RbKTe$_2$ (P-62m) by r²SCAN+rVV10 shifted to the HSE06 gap → n(0) 2.09, ion-clamped dielectric constant 4.36, index of refraction at 589 nm 2.27, long-wavelength Δn 0.637, refractive-index anisotropy at 589 nm 0.936, energy at which direct absorption first reaches 1 per micrometre 3.22 eV
BaScTe$_3$ (C2/m) by HSE → computed minimum direct band gap 1.75 eV, computed band gap with SOC 1.41 eV, computed min. direct gap (incl. SOC) 1.67 eV
Li$_2$Cu$_2$TeO$_6$ (C2/m) by HSE → computed bandgap energy 3.9 eV
Ca$_2$H$_2$(CN$_2$) (P-3m1) by r²SCAN → electric field gradient (EFG) V$_{zz}$ at calcium nuclei 1.13 ×10²¹ V/m², calcium electric field gradient (EFG) asymmetry parameter 0.00, magnitude of C$_Q$(Ca) 1.11 MHz, maximum calcium nuclear quadrupole resonance (NQR) frequency 0.238 MHz, electric field gradient (EFG) V$_{zz}$ at carbon nuclei -4.21 ×10²¹ V/m², carbon electric field gradient (EFG) asymmetry parameter 0.00
Mn2FeCo (F-43m) by r²SCAN+SOC → μ$_{orb}$ of Fe (spins ∥ a) 0.055 μ_B, μ$_{orb}$ of Co (spins ∥ a) 0.059 μ_B
C$_7$H$_{14}$N$_4$O$_5$S (P1) by r²SCAN+SOC → magnitude of the valence-band spin splitting 0.00 meV, magnitude of the conduction-band spin splitting 0.00 meV
La4Ir2Sn3Ge2 (C2/m) by r²SCAN → average interband ε₂ between 800 and 2500 nm 22
Sr2GeS8O28 (P21/c) by r²SCAN → K$_0$ 24 GPa